First-principles data

Task: estimate the DFT-r2SCAN result for the (101) face of orthorhombic V2CuSrO7 (space group Pnma) (terminated by 2 O over Cu (out of CuV), V (out of CuV), 2 O and 2 O, from the bulk band edges).
Answer: E_vac − E_VBM 7.7 eV

Task: estimate the DFT-r2SCAN result for Si-vacancy-assisted migration of Si-site S in diamond-cubic Si (space group Fd-3m) (neutral) (remark: By r2SCAN's final energies the form with 2 unpaired electrons is 0.03 eV lower, but its own barrier failed a test; By HSE06's final energies the form with 2 unpaired electrons is 0.12 eV lower, but its own barrier failed a test).
Answer: E_m (3D) 2.07 eV and highest saddle-point energy for solute jumps 1.59 eV

Q: What does DFT-r2SCAN give for a random mixed crystal of (Y0.875Ca0.125)2Ru2O7 (space group Fd-3m)?
A: The E_form is -2.4 eV atom⁻¹.

Q: What does DFT-HSE06 give for a vacancy on the N sublattice in orthorhombic C4H7ClN2Na2O4S (space group Imma)?
A: The (+/0) CTL above the VBM is 1.31 eV, the (+/0) CTL below the CBM is 2.54 eV, the (0/-) CTL above the VBM is 2.83 eV and the (0/-) CTL below the CBM is 1.02 eV.

Q: What does DFT-r2SCAN give for orthorhombic Au2AgCa6 (space group Immm)?
A: The NN Ca–Au separation is 2.95 Å, the NN Ag–Au separation is 3.13 Å and the NN Ca–Ag separation is 3.29 Å.

Q: What does r2SCAN with HSE06 band edges give for a substitutional N impurity at the O site in trigonal TiCaTeO6 (space group P312) (in the growth that favours it most)?
A: The defect formation energy E^f for a mid-gap Fermi level is 4.56 eV.

Task: estimate the DFT-r2SCAN result for the (001) face of orthorhombic Sn2Al2Sr3 (space group Immm) (terminated by Sr over Sn).
Answer: direction-averaged surface stress (tensile positive) 0.6 N/m

Q: What does DFT-r2SCAN give for the (131) face of orthorhombic GaSbO4 (space group Cmmm) (terminated by O over O and GaSb)?
A: The E_surf is 1.5 J/m2.

Task: estimate the r2SCAN+U result for the (100) face of triclinic MnRbO2 (space group P-1) (terminated by Rb over Rb and Rb).
Answer: E_surf 0.5 J/m2

Q: What does DFT-r2SCAN give for a defect pair of a substitutional Ge impurity at the Si site and an O interstitial defect in β-Si3N4?
A: The metastable (0/-) CTL above the VBM is 1.73 eV.

Q: What does DFT-HSE06 give for the (001) surface of chalcopyrite ZnSnAs2 (space group I-42d) (ending in half a plane of As over ZnSn, from the bulk band edges)?
A: The conduction band minimum below the vacuum level is 4.5 eV.

Task: estimate the DFT-r2SCAN result for rhombohedral NbTa3Li4O12 (space group R3).
Answer: NN Nb–O separation 1.90 Å, NN Ta–O separation 1.90 Å and NN Li–O separation 2.03 Å

Q: What does r2SCAN+rVV10 with HSE06 band edges give for a substitutional N impurity at the Se site in γ-Sr2GeSe4 (site 4b at 0.25 0.08 0.81)?
A: The emission linewidth at 300 K for electron capture by the 0 charge state is 0.42 eV.

Task: estimate the r2SCAN+U+rVV10 result for ZnCo(TeO3)Br2 (space group Pccn).
Answer: exfoliation energy 16.9 meV/Å^2, E_exf 43 meV/atom, monolayer IP 7.04 eV and E_vac − E_CBM (monolayer) 3.57 eV

Q: What does DFT-HSE06 give for the (110) face of monoclinic Al2Cu2TeSe3 (space group C2) (terminated by Cu over Se, from the bulk band edges)?
A: The conduction band minimum below the vacuum level is 3.6 eV.

Q: What does r2SCAN+U give for the (110) surface of CrO (space group Cccm) (ending in half a plane of Cr over CrO2)?
A: The magnetic moment within the atomic spheres of the uppermost Cr atoms is 2.92 μ_B.